DFT results

Calculations on SiO2: α-quartz with 1 O and 1 P added, and 1 Si removed, in charge state +1, structure 9fc847 with PBEsol yield an energy from the start of -2.16 eV.

Calculations on KCu5S3 in Cmcm with DFT-r2SCAN yield a volume of 18.0 Å³ per atom.